Relaxed structures from a DFT study of these cases:
- an O vacancy with added NH near the interface of SiO2 on Si(001) (model 2)
- an O vacancy near the interface of SiO2 on Si(001) (model 2)

They can include metastable forms and reference structures, such as a clean host or a free molecule. Learned potentials proposed many of the starting structures, and made any amorphous part.

A periodic cell (H7NO83Si167, charge -1, net moment 1 μB), relaxed in r2SCAN:
258
Lattice="12.1738 0 0 0 12.1738 0 0.0833 -0.0539 29.9199" pbc="T T T"
H 12.121 8.183 0.055
Si 9.066 6.951 0.207
Si 7.024 10.747 0.537
Si 4.116 5.25 0.671
O 7.849 7.93 0.668
Si 0.939 0.406 0.814
O 8.611 5.571 0.922
H 3.531 1.233 1.12
Si 10.066 3.006 1.091
O 3.877 6.804 1.055
Si 11.164 7.755 1.09
O 2.05 11.421 1.139
Si 4.916 1.762 1.218
Si 0.029 4.094 1.221
Si 10.912 11.64 1.253
Si 7.317 8.845 1.942
O 2.995 9.102 1.88
Si 6.152 0.055 2.21
Si 8.74 4.59 2.229
Si 1.14 2.332 2.296
Si 4.743 3.759 2.372
Si 3.548 7.653 2.412
Si 9.929 1.147 2.48
Si 12.059 6.067 2.461
Si 10.998 9.655 2.463
Si 2.519 10.565 2.453
Si 6.747 4.272 3.533
Si 5.594 8.002 3.506
Si 7.938 0.659 3.632
Si 9.037 9.189 3.619
Si 4.359 11.498 3.613
Si 2.964 3.003 3.679
Si 1.803 6.676 3.698
Si 10.279 5.457 3.819
Si 0.643 10.222 3.825
Si 11.655 1.809 3.874
Si 6.14 6.127 4.894
Si 3.687 1.164 4.976
Si 7.32 2.475 4.987
Si 2.401 4.84 5.045
Si 9.645 7.349 5.041
Si 4.949 9.717 5.014
Si 8.502 10.993 5.017
Si 0.059 12.105 5.13
Si 10.979 3.653 5.157
Si 1.23 8.428 5.163
Si 5.501 1.825 6.347
Si 4.302 5.478 6.302
Si 1.905 0.562 6.419
Si 9.121 3.029 6.427
Si 7.866 6.702 6.403
Si 11.509 7.886 6.428
Si 3.114 9.091 6.396
Si 6.715 10.36 6.404
Si 10.346 11.538 6.405
Si 0.627 4.273 6.479
Si 6.111 0.01 7.742
Si 4.901 3.658 7.707
Si 3.693 7.27 7.739
Si 9.748 1.189 7.767
Si 1.262 2.404 7.766
Si 8.512 4.871 7.764
Si 12.151 6.089 7.813
Si 7.29 8.53 7.766
Si 10.949 9.724 7.781
Si 2.499 10.915 7.77
Si 7.933 0.579 9.125
Si 11.595 1.789 9.115
Si 3.09 3.034 9.1
Si 6.702 4.245 9.125
Si 1.845 6.716 9.111
Si 5.477 7.91 9.129
Si 9.117 9.121 9.125
Si 0.638 10.33 9.108
Si 4.31 11.556 9.12
Si 10.33 5.462 9.154
Si 2.467 4.873 10.434
Si 3.685 1.195 10.473
Si 7.308 2.393 10.476
Si 10.951 3.606 10.471
Si 6.117 6.096 10.475
Si 9.737 7.319 10.487
Si 1.247 8.535 10.504
Si 4.892 9.741 10.499
Si 8.537 10.937 10.506
Si 0.04 12.141 10.491
Si 9.123 2.986 11.842
Si 0.635 4.25 11.762
Si 4.288 5.477 11.808
Si 11.557 7.952 11.839
Si 1.879 0.562 11.854
Si 5.496 1.767 11.852
Si 7.926 6.726 11.856
Si 3.067 9.168 11.877
Si 6.714 10.331 11.871
Si 10.386 11.531 11.854
Si 1.258 2.432 13.114
Si 4.902 3.633 13.142
Si 8.493 4.85 13.136
Si 12.148 6.074 13.085
Si 9.728 1.149 13.215
Si 3.726 7.319 13.162
Si 7.382 8.561 13.265
Si 11.005 9.754 13.295
Si 2.457 10.948 13.336
Si 6.052 12.109 13.261
Si 11.618 1.822 14.449
Si 10.327 5.431 14.442
Si 1.808 6.74 14.365
Si 3.087 3.014 14.472
Si 6.701 4.231 14.523
Si 7.883 0.507 14.59
Si 5.557 7.905 14.575
Si 9.19 9.197 14.7
Si 0.621 10.379 14.745
Si 4.288 11.488 14.754
Si 2.427 4.92 15.651
Si 7.405 2.423 15.835
Si 10.937 3.605 15.781
Si 9.851 7.244 15.794
Si 6.06 6.031 15.903
Si 1.303 8.423 15.944
Si 12.147 0.16 16.009
Si 3.668 1.274 15.954
Si 4.932 9.57 16.137
Si 8.533 11.001 16.165
O 7.325 6.36 16.942
Si 0.562 4.471 16.969
Si 3.992 5.982 17.025
Si 11.738 7.38 17.125
Si 10.102 0.342 17.232
Si 5.561 2.003 17.177
Si 9.305 2.715 17.237
Si 1.792 0.912 17.332
Si 3.268 8.262 17.285
H 7.657 5.639 17.503
O 0.092 5.915 17.628
Si 6.799 9.989 17.562
O 5.265 3.363 18.027
H 2.162 11.95 18.216
O 5.991 0.881 18.263
Si 1.43 2.985 18.525
O 11.428 8.187 18.495
N 9.066 3.591 18.611
Si 4.214 4.392 18.705
O 3.011 8.564 18.887
Si 6.035 11.643 19.032
O 2.862 3.568 19.088
O 9.886 10.184 19.18
O 8.888 7.826 19.34
Si 7.339 8.398 19.342
Si 10.477 11.684 19.377
Si 10.273 8.661 19.5
O 6.276 7.17 19.564
O 4.537 11.374 19.621
O 0.431 2.876 19.793
O 12.049 11.678 19.853
O 4.878 4.962 20.065
Si 8.882 3.311 20.217
O 7.056 11.764 20.284
Si 2.936 8.35 20.492
O 9.641 0.128 20.619
O 7.873 2.065 20.583
H 7.209 9.232 20.56
Si 5.372 6.38 20.667
O 2.314 0.038 20.796
O 1.435 7.933 20.924
Si 8.126 0.549 21.032
O 10.27 2.932 21.031
O 4.047 7.271 20.99
O 10.962 8.646 20.956
Si 3.647 11.289 20.962
O 8.242 4.566 21.077
Si 11.844 2.743 21.208
O 3.242 9.752 21.221
Si 0.733 12.108 21.169
Si 12.188 7.902 21.699
O 0.13 1.297 21.786
O 11.733 6.358 21.777
O 6.244 6.003 21.987
O 4.541 11.753 22.221
O 0.162 3.836 22.29
O 0.654 10.969 22.294
Si 7.303 4.813 22.356
H 7.976 0.359 22.481
O 6.537 3.44 22.795
Si 12.001 5.268 22.924
O 0.098 8.615 23.166
Si 12.214 10.191 23.547
O 8.169 5.247 23.674
O 1.121 5.786 23.731
Si 4.582 0.015 23.767
O 4.935 1.582 23.794
O 10.706 10.74 23.787
O 10.777 5.288 23.966
Si 6.088 2.648 24.125
O 3.128 11.899 24.419
Si 9.406 4.79 24.615
O 5.697 11.394 24.614
O 9.532 3.174 24.727
O 8.198 10.629 24.769
O 7.308 1.85 24.855
O 6.306 8.876 24.948
O 0.954 10.463 24.87
O 3.211 5.2 25.037
O 5.572 6.354 24.971
Si 9.718 11.092 25.016
O 5.467 3.734 25.144
O 9.65 0.533 25.231
Si 1.625 5.397 25.195
Si 6.715 10.39 25.337
Si 8.822 1.914 25.438
Si 4.719 5.096 25.522
Si 2.373 10.958 25.483
O 0.947 3.974 25.622
Si 6.042 7.6 25.883
O 3.307 9.695 25.881
O 9.242 5.45 26.096
O 1.266 6.617 26.205
O 10.299 10.181 26.222
O 2.896 2.428 26.556
O 7.389 7.24 26.7
O 0.438 1.551 26.825
Si 1.367 2.903 26.77
O 2.132 11.737 26.879
O 8.775 2.232 27.023
O 4.871 7.919 26.955
O 6.66 10.539 26.971
H 3.621 2.668 27.144
O 4.709 5.174 27.142
Si 8.287 6.024 27.266
Si 3.729 8.999 27.29
O 12.014 8.503 27.502
Si 1.088 7.431 27.593
Si 11.117 9.872 27.568
Si 0.895 0.223 27.67
O 7.301 4.82 27.751
O 2.425 8.294 27.934
O 11.991 11.209 27.861
O 5.432 2.924 28.08
O 1.155 3.687 28.153
Si 5.77 4.516 28.154
O 5.508 0.3 28.262
O 4.405 10.069 28.318
Si 5.828 10.871 28.35
O 9.277 0.15 28.497
Si 8.877 1.721 28.534
O 9.146 6.599 28.521
O 0.921 6.278 28.74
O 9.993 9.781 28.759
Si 5.865 1.681 29.04
O 1.277 0.736 29.163
O 7.459 1.828 29.298
Si 1.317 4.786 29.303
O 9.883 2.643 29.4
O 5.505 5.123 29.621
Si 9.388 11.091 29.583
O 2.889 4.725 29.757

A periodic cell (H7NO83Si167, charge -1, net moment 1 μB), relaxed in r2SCAN:
258
Lattice="12.1738 0 0 0 12.1738 0 0.0833 -0.0539 29.9199" pbc="T T T"
H 12.104 8.186 0.052
Si 9.06 6.958 0.22
Si 7.028 10.759 0.547
Si 4.105 5.255 0.669
O 7.847 7.949 0.662
Si 0.934 0.42 0.821
O 8.587 5.58 0.924
H 3.519 1.247 1.099
Si 10.062 3.022 1.092
O 3.856 6.806 1.054
Si 11.157 7.763 1.098
O 2.043 11.431 1.136
Si 4.906 1.77 1.217
Si 0.023 4.106 1.226
Si 10.911 11.654 1.259
Si 7.314 8.854 1.948
O 2.984 9.11 1.873
Si 6.142 0.065 2.216
Si 8.732 4.599 2.234
Si 1.135 2.343 2.301
Si 4.735 3.767 2.37
Si 3.538 7.662 2.413
Si 9.919 1.163 2.478
Si 12.054 6.078 2.467
Si 10.99 9.666 2.465
Si 2.511 10.573 2.451
Si 6.738 4.28 3.532
Si 5.585 8.011 3.503
Si 7.928 0.671 3.634
Si 9.028 9.197 3.621
Si 4.348 11.507 3.614
Si 2.959 3.011 3.683
Si 1.798 6.686 3.706
Si 10.268 5.47 3.819
Si 0.635 10.231 3.827
Si 11.644 1.823 3.875
Si 6.124 6.135 4.888
Si 3.678 1.173 4.977
Si 7.306 2.488 4.986
Si 9.642 7.359 5.045
Si 4.937 9.722 5.012
Si 8.491 11.004 5.015
Si 2.392 4.847 5.051
Si 0.048 12.115 5.13
Si 10.966 3.668 5.157
Si 1.22 8.44 5.169
Si 4.29 5.49 6.307
Si 1.893 0.573 6.419
Si 5.488 1.839 6.351
Si 9.109 3.041 6.426
Si 7.855 6.709 6.397
Si 11.502 7.894 6.439
Si 3.102 9.104 6.402
Si 6.704 10.368 6.401
Si 10.334 11.547 6.405
Si 0.615 4.278 6.485
Si 6.099 0.018 7.738
Si 4.881 3.67 7.717
Si 3.678 7.279 7.745
Si 9.737 1.203 7.761
Si 1.249 2.406 7.771
Si 8.5 4.882 7.763
Si 12.145 6.098 7.819
Si 7.279 8.537 7.762
Si 10.939 9.736 7.781
Si 2.481 10.929 7.773
Si 7.922 0.589 9.113
Si 11.582 1.786 9.117
Si 3.069 3.045 9.115
Si 6.687 4.258 9.126
Si 1.835 6.724 9.123
Si 5.464 7.926 9.129
Si 9.107 9.125 9.121
Si 0.621 10.343 9.113
Si 4.295 11.578 9.117
Si 10.318 5.469 9.153
Si 3.671 1.209 10.487
Si 7.289 2.396 10.465
Si 10.942 3.608 10.463
Si 2.447 4.883 10.456
Si 6.097 6.11 10.474
Si 9.727 7.325 10.491
Si 1.226 8.547 10.506
Si 4.872 9.764 10.489
Si 8.526 10.95 10.489
Si 12.194 12.141 10.512
Si 9.117 2.968 11.813
Si 0.603 4.258 11.783
Si 4.275 5.49 11.818
Si 6.696 10.376 11.844
Si 1.866 0.564 11.867
Si 5.484 1.799 11.868
Si 7.909 6.741 11.852
Si 11.547 7.953 11.852
Si 3.046 9.192 11.865
Si 10.36 11.507 11.867
Si 1.261 2.443 13.12
Si 8.498 4.834 13.088
Si 12.127 6.083 13.12
Si 3.691 7.342 13.144
Si 9.706 1.137 13.205
Si 4.904 3.668 13.179
Si 7.351 8.612 13.225
Si 10.981 9.729 13.325
Si 2.431 10.947 13.348
Si 6.033 12.133 13.268
Si 11.613 1.784 14.418
Si 10.273 5.444 14.448
Si 1.803 6.744 14.38
Si 3.078 3.048 14.498
Si 6.741 4.275 14.531
Si 5.519 7.965 14.517
Si 7.866 0.53 14.605
Si 9.14 9.177 14.709
Si 0.6 10.351 14.771
Si 4.264 11.506 14.753
Si 10.978 3.593 15.716
Si 2.532 4.985 15.698
Si 6.352 6.208 15.82
Si 7.397 2.456 15.859
Si 9.401 7.121 15.867
Si 12.152 0.155 16.015
Si 3.661 1.293 15.955
Si 1.162 8.35 15.978
Si 4.863 9.577 16.122
Si 8.495 11.001 16.165
O 7.87 6.657 16.446
Si 0.587 4.477 16.934
Si 4.219 6.034 17.032
Si 11.479 7.291 17.122
Si 5.551 1.997 17.19
Si 9.373 2.641 17.154
Si 10.104 0.309 17.254
Si 1.795 0.925 17.347
Si 3.216 8.226 17.292
Si 6.755 9.962 17.549
O 12.066 5.832 17.599
O 5.269 3.318 18.101
O 5.999 0.843 18.236
H 2.165 11.971 18.241
Si 1.429 3.01 18.516
H 9.721 4.52 18.464
O 11.339 8.075 18.538
N 9.29 3.614 18.62
Si 4.24 4.408 18.707
O 3.002 8.535 18.903
Si 6.025 11.614 19.018
O 2.845 3.642 19.061
O 9.922 10.18 19.174
O 8.842 7.86 19.439
Si 7.284 8.403 19.361
Si 10.498 11.678 19.404
O 6.27 7.123 19.526
Si 10.252 8.659 19.554
O 4.54 11.362 19.631
O 0.424 2.921 19.794
O 12.067 11.693 19.874
O 4.868 4.938 20.106
O 7.947 2.031 20.331
Si 8.956 3.291 20.258
O 7.062 11.751 20.266
Si 2.943 8.335 20.508
H 7.066 9.221 20.578
O 9.652 0.086 20.663
Si 5.378 6.362 20.666
O 2.339 0.034 20.812
Si 8.129 0.554 20.973
O 4.073 7.272 21.006
O 1.445 7.914 20.954
O 10.979 8.676 20.989
Si 3.663 11.273 20.979
O 10.302 2.893 21.083
O 8.28 4.54 21.052
Si 11.898 2.752 21.233
O 3.244 9.741 21.231
Si 0.763 12.106 21.188
Si 12.198 7.911 21.729
O 0.189 1.311 21.801
O 11.715 6.372 21.8
O 6.292 5.994 21.964
O 4.564 11.729 22.234
O 0.183 3.861 22.301
Si 7.336 4.803 22.349
O 0.667 10.968 22.306
H 7.926 0.543 22.424
O 6.602 3.406 22.755
Si 12.017 5.289 22.949
O 0.116 8.623 23.194
O 8.21 5.241 23.648
Si 12.228 10.202 23.57
O 1.139 5.819 23.734
Si 4.599 0.016 23.775
O 4.96 1.584 23.764
O 10.718 10.752 23.792
O 10.8 5.288 23.994
Si 6.116 2.643 24.103
O 3.141 11.917 24.424
Si 9.423 4.79 24.631
O 5.712 11.408 24.631
O 9.543 3.175 24.731
O 7.326 1.848 24.845
O 8.208 10.647 24.76
O 0.967 10.489 24.884
O 3.236 5.222 25.008
O 5.598 6.368 24.958
O 6.323 8.888 24.951
Si 9.728 11.098 25.025
O 5.495 3.758 25.083
O 9.668 0.54 25.235
Si 1.654 5.418 25.196
Si 6.731 10.399 25.349
Si 8.834 1.915 25.449
Si 4.742 5.107 25.502
Si 2.389 10.981 25.499
O 0.972 3.991 25.606
Si 6.053 7.611 25.885
O 3.32 9.714 25.886
O 9.234 5.457 26.098
O 1.297 6.633 26.209
O 10.303 10.176 26.221
O 2.919 2.487 26.554
O 7.395 7.249 26.708
O 0.459 1.567 26.812
Si 1.378 2.926 26.769
O 4.87 7.922 26.943
O 2.154 11.764 26.889
O 8.774 2.238 27.027
O 6.683 10.544 26.979
O 4.728 5.17 27.117
H 3.621 2.653 27.193
Si 8.288 6.031 27.282
Si 3.741 9.011 27.294
O 12.027 8.517 27.495
Si 1.101 7.445 27.601
Si 11.127 9.883 27.572
Si 0.902 0.243 27.672
O 7.304 4.824 27.755
O 12.001 11.224 27.837
O 2.435 8.312 27.94
O 5.434 2.927 28.076
O 1.133 3.709 28.143
Si 5.77 4.52 28.155
O 5.523 0.309 28.252
O 4.426 10.076 28.316
Si 5.848 10.881 28.361
O 9.275 0.157 28.495
Si 8.88 1.728 28.542
O 9.152 6.605 28.527
O 0.925 6.292 28.74
O 10.004 9.796 28.759
Si 5.868 1.686 29.045
O 1.269 0.755 29.166
O 7.461 1.843 29.301
Si 1.31 4.796 29.307
O 9.891 2.653 29.396
O 5.492 5.139 29.61
Si 9.391 11.101 29.591
O 2.887 4.727 29.739

A periodic cell (H7NO83Si167, charge -1, net moment 1 μB), relaxed in r2SCAN:
258
Lattice="12.1738 0 0 0 12.1738 0 0.0833 -0.0539 29.9199" pbc="T T T"
H 12.13 8.184 0.058
Si 9.074 6.95 0.2
Si 7.027 10.745 0.536
Si 4.12 5.244 0.668
O 7.856 7.929 0.659
Si 0.942 0.403 0.812
O 8.618 5.571 0.918
H 3.534 1.228 1.117
Si 10.072 3.004 1.084
O 3.871 6.796 1.051
Si 11.17 7.752 1.089
O 2.052 11.417 1.136
Si 4.918 1.759 1.217
Si 0.036 4.092 1.22
Si 10.915 11.638 1.251
Si 7.322 8.84 1.936
O 2.996 9.097 1.877
Si 6.156 0.052 2.208
Si 8.745 4.587 2.223
Si 1.144 2.328 2.296
Si 4.746 3.755 2.37
Si 3.55 7.647 2.408
Si 2.522 10.56 2.449
Si 9.932 1.145 2.476
Si 12.063 6.064 2.461
Si 11.001 9.652 2.462
Si 6.752 4.266 3.527
Si 5.598 7.994 3.499
Si 7.942 0.654 3.629
Si 9.04 9.182 3.616
Si 4.363 11.492 3.607
Si 2.967 2.999 3.677
Si 1.807 6.673 3.698
Si 10.282 5.45 3.817
Si 0.646 10.217 3.823
Si 11.658 1.805 3.872
Si 6.144 6.119 4.888
Si 3.692 1.157 4.97
Si 7.323 2.469 4.983
Si 2.404 4.835 5.044
Si 9.65 7.342 5.04
Si 4.951 9.709 5.007
Si 8.505 10.986 5.014
Si 0.062 12.1 5.127
Si 10.983 3.647 5.156
Si 1.235 8.426 5.164
Si 5.504 1.818 6.343
Si 4.307 5.47 6.298
Si 1.912 0.556 6.412
Si 9.123 3.021 6.424
Si 7.869 6.693 6.399
Si 11.514 7.879 6.428
Si 3.119 9.088 6.397
Si 6.716 10.351 6.398
Si 10.35 11.529 6.403
Si 0.632 4.266 6.478
Si 6.109 0 7.736
Si 4.905 3.649 7.704
Si 3.699 7.263 7.734
Si 9.748 1.179 7.763
Si 1.273 2.396 7.759
Si 8.514 4.862 7.76
Si 12.158 6.082 7.814
Si 7.29 8.521 7.759
Si 10.956 9.717 7.781
Si 2.506 10.915 7.771
Si 7.928 0.566 9.117
Si 11.606 1.774 9.099
Si 3.098 3.025 9.102
Si 6.704 4.236 9.124
Si 10.332 5.452 9.148
Si 1.856 6.704 9.11
Si 5.481 7.902 9.127
Si 9.117 9.112 9.116
Si 0.648 10.321 9.109
Si 4.314 11.557 9.127
Si 2.481 4.862 10.437
Si 3.695 1.198 10.491
Si 7.303 2.377 10.47
Si 10.968 3.588 10.45
Si 6.117 6.087 10.475
Si 9.73 7.31 10.477
Si 1.261 8.522 10.502
Si 4.888 9.732 10.495
Si 8.527 10.923 10.498
Si 0.043 12.133 10.487
Si 9.144 2.947 11.803
Si 0.645 4.232 11.752
Si 4.298 5.468 11.822
Si 11.558 7.941 11.814
Si 10.378 11.519 11.837
Si 1.881 0.551 11.856
Si 5.504 1.783 11.885
Si 7.923 6.717 11.854
Si 3.08 9.147 11.889
Si 6.701 10.325 11.867
Si 1.27 2.424 13.118
Si 8.541 4.814 13.076
Si 12.169 6.069 13.056
Si 9.726 1.128 13.21
Si 4.941 3.662 13.195
Si 3.738 7.298 13.192
Si 7.35 8.553 13.264
Si 11.005 9.744 13.261
Si 2.453 10.929 13.332
Si 6.049 12.101 13.268
Si 11.619 1.799 14.438
Si 10.365 5.394 14.392
Si 1.795 6.737 14.364
Si 3.098 3.01 14.486
Si 6.806 4.231 14.533
Si 7.879 0.498 14.6
Si 5.549 7.866 14.635
Si 9.191 9.19 14.652
Si 0.603 10.36 14.723
Si 4.275 11.474 14.752
Si 2.349 4.899 15.645
Si 9.641 7.157 15.746
Si 10.897 3.561 15.767
Si 7.405 2.407 15.867
Si 6.666 6.171 15.87
Si 1.169 8.385 15.94
Si 12.142 0.129 15.989
Si 3.651 1.253 15.959
Si 8.523 10.965 16.148
Si 4.872 9.551 16.15
O 8.164 6.692 16.349
Si 0.499 4.423 16.974
Si 11.567 7.307 17.122
Si 10.105 0.288 17.209
Si 5.526 2.018 17.178
H 5.972 5.892 17.155
Si 3.647 6.017 17.161
Si 1.77 0.883 17.332
Si 9.313 2.639 17.265
Si 3.138 8.307 17.311
O 12.142 5.857 17.607
Si 6.757 9.998 17.554
O 5.173 3.401 17.964
H 2.15 11.919 18.21
O 5.96 0.932 18.304
Si 1.382 2.945 18.541
O 11.329 8.111 18.507
N 9.179 3.414 18.695
Si 4.13 4.381 18.724
O 2.957 8.676 18.908
Si 6.029 11.669 19.028
O 2.815 3.505 19.129
O 9.895 10.184 19.198
O 8.82 7.866 19.409
Si 7.269 8.414 19.36
Si 10.496 11.682 19.369
O 6.238 7.147 19.501
Si 10.23 8.656 19.537
O 4.546 11.371 19.638
O 0.362 2.826 19.795
O 12.065 11.687 19.854
O 4.848 4.938 20.062
Si 8.904 3.253 20.295
O 7.086 11.751 20.252
Si 2.923 8.38 20.504
O 9.663 0.146 20.604
Si 5.351 6.367 20.631
H 7.057 9.224 20.583
O 7.869 2.043 20.715
O 2.325 0.029 20.813
O 4.03 7.27 20.941
O 1.427 7.961 20.943
O 10.947 8.64 20.977
Si 3.663 11.29 20.983
Si 8.143 0.504 21.057
O 8.233 4.55 21.066
O 10.267 2.931 21.179
Si 0.743 12.099 21.18
Si 11.847 2.725 21.252
O 3.27 9.754 21.27
Si 12.18 7.901 21.715
O 0.152 1.281 21.824
O 11.747 6.35 21.774
O 6.244 6.019 21.946
O 4.566 11.771 22.23
O 0.227 3.837 22.286
Si 7.295 4.825 22.34
O 0.653 10.94 22.285
H 8.003 0.218 22.49
O 6.503 3.476 22.804
Si 12.022 5.26 22.921
O 0.08 8.605 23.187
Si 12.211 10.185 23.552
O 8.173 5.259 23.653
O 1.127 5.798 23.739
Si 4.587 0.026 23.778
O 4.926 1.596 23.81
O 10.707 10.748 23.787
O 10.786 5.269 23.949
Si 6.081 2.663 24.129
O 3.129 11.898 24.416
Si 9.406 4.796 24.597
O 5.701 11.408 24.631
O 9.525 3.182 24.73
O 7.308 1.857 24.837
O 8.201 10.63 24.774
O 6.303 8.884 24.948
O 0.954 10.465 24.87
O 3.216 5.206 25.048
O 5.578 6.357 24.974
Si 9.719 11.098 25.018
O 9.648 0.539 25.23
O 5.471 3.736 25.168
Si 1.63 5.401 25.2
Si 6.717 10.395 25.342
Si 8.816 1.919 25.433
Si 4.724 5.103 25.534
Si 2.374 10.959 25.482
O 0.954 3.973 25.618
Si 6.045 7.607 25.884
O 3.309 9.697 25.881
O 9.242 5.466 26.076
O 1.268 6.616 26.215
O 10.306 10.186 26.222
O 2.897 2.426 26.571
O 7.393 7.251 26.702
O 0.44 1.552 26.824
Si 1.367 2.905 26.771
O 2.135 11.739 26.877
O 8.76 2.229 27.02
O 4.873 7.924 26.955
O 6.667 10.536 26.977
H 3.624 2.687 27.146
O 4.715 5.184 27.153
Si 8.294 6.031 27.257
Si 3.732 9.004 27.29
O 12.017 8.505 27.505
Si 1.092 7.433 27.6
Si 11.122 9.875 27.568
Si 0.899 0.225 27.67
O 7.31 4.827 27.746
O 2.428 8.299 27.937
O 11.997 11.21 27.864
O 5.444 2.928 28.081
O 1.143 3.696 28.149
Si 5.781 4.521 28.157
O 5.517 0.303 28.261
O 4.407 10.075 28.318
Si 5.831 10.873 28.352
O 9.279 0.15 28.494
Si 8.878 1.72 28.531
O 9.157 6.599 28.513
O 0.931 6.283 28.751
O 9.995 9.781 28.757
Si 5.871 1.683 29.04
O 1.281 0.738 29.163
O 7.465 1.828 29.305
Si 1.324 4.786 29.304
O 9.89 2.642 29.392
O 5.517 5.122 29.626
Si 9.39 11.09 29.581
O 2.899 4.713 29.747
